DFT results

Within PET-OMat-S (machine-learned potential), Ba₂Cu₃O₅ (Cmmm) is found to have a minimum optical phonon frequency ω_min at the Γ point (imaginary modes negative) of 37.16 cm-1. Within HSE06+D3, carbon ditelluride (Pbcn) (at 1.5 GPa) is found to have a minimum optical phonon frequency ω_min at the Γ point (imaginary modes negative) of 10.89 cm-1. Within LDA, CaPb₂S₃ (P3̄m1) is found to have a minimum optical phonon frequency ω_min at the Γ point (imaginary modes negative) of 48.99 cm-1. Hf₅Fe₄Cu (P4/mmm) was studied in PET-OMat-S (machine-learned potential), where its minimum optical phonon frequency ω_min at the Γ point (imaginary modes negative) equals 40.58 cm-1. C28H18N2O2 (P21/c) (at 1.5 GPa) was studied in rVV10, where its minimum optical phonon frequency ω_min at the Γ point (imaginary modes negative) equals 22.66 cm-1. C₃H₅N₃O₄ (Cc) (at 3 GPa) was studied in rVV10, where its minimum optical phonon frequency ω_min at the Γ point (imaginary modes negative) equals 67.23 cm-1. Mn2Ga2Se5 (P-3m1) was studied in rVV10 (remark: not the ground state), where its minimum optical phonon frequency ω_min at the Γ point (imaginary modes negative) equals 29.09 cm-1. Within PBEsol, La₂RhNiB₂N₂ (P4̄m2) is found to have a minimum optical phonon frequency ω_min at the Γ point (imaginary modes negative) of 113.5 cm-1. Within PET-OMat-S (machine-learned potential), AgCu₂Sb₄ (R3̄m) is found to have a minimum optical phonon frequency ω_min at the Γ point (imaginary modes negative) of 41.35 cm-1. InGaAl₂Sb₄ (R3m) was studied in PBEsol, where its minimum optical phonon frequency ω_min at the Γ point (imaginary modes negative) equals 30.80 cm-1. CdSbAs (P3m1) was studied in PBEsol, where its minimum optical phonon frequency ω_min at the Γ point (imaginary modes negative) equals 94.71 cm-1. SrPdF₆ (R3̄) was studied in PBEsol, where its minimum optical phonon frequency ω_min at the Γ point (imaginary modes negative) equals 95.63 cm-1. Ta2RuAl3 (P63/mmc) was studied in MACE-MPA-0 (machine-learned potential), where its minimum optical phonon frequency ω_min at the Γ point (imaginary modes negative) equals 75.99 cm-1. Within rVV10, C₂N₂Se₃ (Pnma) is found to have a minimum optical phonon frequency ω_min at the Γ point (imaginary modes negative) of 28.60 cm-1. Within PET-OMat-S (machine-learned potential), LaMnSb₂ (P4/nmm) is found to have a minimum optical phonon frequency ω_min at the Γ point (imaginary modes negative) of 56.99 cm-1. Zn2CdHgSe4 (I-42m) was studied in PBEsol, where its minimum optical phonon frequency ω_min at the Γ point (imaginary modes negative) equals 40.16 cm-1. An atomically thin sheet of tin(IV) sulfide was studied in PET-OMAD-S (machine-learned potential), where its minimum optical phonon frequency ω_min at the Γ point (imaginary modes negative) equals 191.3 cm-1. tetragonal magnesium difluoride was studied in CHGNet 0.3.0 (machine-learned potential), where its minimum optical phonon frequency ω_min at the Γ point (imaginary modes negative) equals 87.69 cm-1. Ni₂Ag₂Sn₃ (Amm2) was studied in PBEsol, where its minimum optical phonon frequency ω_min at the Γ point (imaginary modes negative) equals 36.92 cm-1. ZrCuGe (I4/mmm) was studied in PET-OMat-S (machine-learned potential), where its minimum optical phonon frequency ω_min at the Γ point (imaginary modes negative) equals 100.1 cm-1. TiZrCN (P4mm) was studied in PET-OMat-S (machine-learned potential), where its minimum optical phonon frequency ω_min at the Γ point (imaginary modes negative) equals 162.5 cm-1. Within PBEsol, TaRu2Al5 (I4/mmm) is found to have a minimum optical phonon frequency ω_min at the Γ point (imaginary modes negative) of 117.5 cm-1. Within PET-OMat-S (machine-learned potential), LiSmAu2P2 (P-3m1) is found to have a minimum optical phonon frequency ω_min at the Γ point (imaginary modes negative) of 54.22 cm-1. Within PET-OMAD-S (machine-learned potential), alpha-magnesium pyrovanadate (-3% uniaxial strain along [010]) is found to have a minimum optical phonon frequency ω_min at the Γ point (imaginary modes negative) of 107.1 cm-1. Mo₂ZrTiSi₄ (Pm) was studied in PET-OMAD-S (machine-learned potential), where its minimum optical phonon frequency ω_min at the Γ point (imaginary modes negative) equals 141.1 cm-1. Within MACE-MPA-0 (machine-learned potential), IrNi₂Si₄ (R3̄m) is found to have a minimum optical phonon frequency ω_min at the Γ point (imaginary modes negative) of 81.45 cm-1. K₂HfTaO₆ (P4/mmm) was studied in PBEsol, where its minimum optical phonon frequency ω_min at the Γ point (imaginary modes negative) equals 46.77 cm-1. Within PBEsol, La3RuPb (Pm-3m) is found to have a minimum optical phonon frequency ω_min at the Γ point (imaginary modes negative) of 31.67 cm-1. MnPt5Zn4 (P4/mmm) was studied in PBEsol, where its minimum optical phonon frequency ω_min at the Γ point (imaginary modes negative) equals 44.34 cm-1. Within PET-OMAD-S (machine-learned potential), Hf₃TaBi₂As₂ (P3m1) is found to have a minimum optical phonon frequency ω_min at the Γ point (imaginary modes negative) of 66.32 cm-1. Ti₂CrN (P6₃/mmc) was studied in PET-OMat-S (machine-learned potential), where its minimum optical phonon frequency ω_min at the Γ point (imaginary modes negative) equals 38.12 cm-1. NiCu3Al4 (Cmmm) was studied in MACE-MPA-0 (machine-learned potential) (remark: doubtful: it relaxed to a cell whose proportions differ from the given one's by over 8%), where its minimum optical phonon frequency ω_min at the Γ point (imaginary modes negative) equals 89.08 cm-1.